DFT results

Calculations on Ca2SnGeSe4 (#10) ((001) plane strained biaxially by -2.25%) with DFT (r2SCAN) yield a first-shell Ca bond distance (max.) of 2.978 Å and a strain component in the direction normal to (001) of 1.933 %.